First-principles data

formula; space group; system; functional; remark; result
an adlayer of NH2 on Al/Ir-terminated IrAl(110); -; 1.02 nm² cell; rev-vdW-DF2; the surface itself rearranges; "work function (11.7 per nm²) 2.77 eV; mean Bader charge per adsorbate (11.7 per nm²) -0.61 e; work function (13.7 per nm²) 2.99 eV; mean Bader charge per adsorbate (13.7 per nm²) -0.65 e; work function (15.6 per nm²) 3.06 eV; mean Bader charge per adsorbate (15.6 per nm²) -0.65 e"
epitaxial Al strained to the in-plane lattice of Au(110); -; 3 monolayers; r2SCAN+rVV10; -; "work function 4.19 eV; shortest distance from the first layer to substrate Au 2.62 Å; Bader charge per atom of the first layer 1.33 e; magnitude of the top layer's Hirshfeld spin moment per atom 0.00 μB"
one Ru adatom on unsupported monolayer graphene bearing a divacancy in the 555-777 configuration; -; initial adsorption site, periodic layer of 70 atoms per supercell; r2SCAN+rVV10; -; work function (on the atom's side) 3.93 eV
Rh; Fm-3m; free-standing 0.66 nm thick (111) film, 3 atomic layers, with 8 H atoms/nm² adsorbed in an ordered layer on the top face; PBEsol on rescaled r2SCAN geometries; this method missed its lab check on elements' work functions; work function (mean of the top and bottom faces) 5.18 eV
TiN; Fm-3m; free-standing 0.64 nm thick (100) film, 3 atomic layers, with 5.6 F atoms/nm² adsorbed in an ordered layer on the top face; DFT (r2SCAN); this method missed its lab check on elements' work functions; work function (mean of the top and bottom faces) 4.12 eV
one Fe atom on free-standing monolayer 1H-TaS2 with one S vacancy in the upper face; -; where it lands from above, in a periodic sheet of 47 atoms; rev-vdW-DF2; -; work function (on the atom's side) 5.79 eV
gold; Fm-3m, no. 225; isolated [100] wire in vacuum, 0.47 nm in diameter,, 4-atom repeat unit; DFT (r2SCAN); this method missed its lab check on elements' work functions; work function 5.18 eV
platinum monosilicide; Pnma, no. 62; isolated [010] wire in vacuum, 1.03 nm in diameter,, 20 atoms per unit cell, composition Pt10Si10; RPBE on rescaled r2SCAN geometries; this method missed its lab check on elements' work functions; work function 4.68 eV
epitaxial Ni strained to the in-plane lattice of Zn(0001); -; 3 monolayers; r2SCAN+rVV10; -; "work function 4.65 eV; shortest distance from the first layer to substrate Zn 2.50 Å; Bader charge per atom of the first layer -0.10 e; magnitude of the top layer's Hirshfeld spin moment per atom 0.85 μB; top layer's d-band centre relative to the Fermi level -1.68 eV"
initially bare Cu(100), after adsorbing 11.8 Br per nm²; -; 1.01 nm² cell; r2SCAN+rVV10; "a rebuilt layer, which a real surface needn't reach; this method missed its lab check on level shifts"; "work function 5.98 eV; change in work function from the unmodified surface 1.39 eV"
CO adlayer on the Al/Ni-terminated NiAl(110) surface; -; cell cross-section 0.94 nm^2; rev-vdW-DF2; -; "work function (1.1 per nm²) 4.99 eV; mean Bader charge per adsorbate (1.1 per nm²) -0.26 e; work function (4.3 per nm²) 5.25 eV; mean Bader charge per adsorbate (4.3 per nm²) -0.25 e; work function (6.4 per nm²) 5.42 eV; mean Bader charge per adsorbate (6.4 per nm²) -0.25 e"
RuAl; Pm-3m; free-standing 1.9 nm thick (110) film, 9 atomic layers, with 7.9 H atoms/nm² adsorbed in an ordered layer on the top face; RPBE on rescaled r2SCAN geometries; this method missed its lab check on elements' work functions; work function (mean of the top and bottom faces) 4.69 eV
bare Ru(0001); -; inhibitor layer of butyltrihydroxysilane (bound by Si(nBu)(OH)3 → SiC4H11O3* + ½ H2), 1.57 nm² cell, 0.6 molecules per nm²; r2SCAN+rVV10; -; work function 4.59 eV
clean Mo(110); -; full inhibitor layer of methanesulfonic acid (bound by MeSO3H → CH3SO3* + ½ H2), 5.9 molecules per nm² in a 1.54 nm² surface cell; r2SCAN+rVV10; -; work function 3.28 eV
atomic O adlayer on Si-terminated Mo5Si3(110); -; cell cross-section 1.01 nm^2; rev-vdW-DF2; -; "work function (1.0 per nm²) 4.95 eV; mean Bader charge per adsorbate (1.0 per nm²) -1.34 e; work function (4.0 per nm²) 5.09 eV; mean Bader charge per adsorbate (4.0 per nm²) -1.34 e; work function (6.0 per nm²) 5.15 eV; mean Bader charge per adsorbate (6.0 per nm²) -1.59 e"
TaAs; I41md; free-standing 0.8 nm diameter [110] nanowire, 14 atoms per repeat, as Ta7As7; DFT (r2SCAN); "this method missed its lab check on elements' work functions; partly reconstructed from the ideal cut; counted from a Fermi level inside its gap"; work function 4.54 eV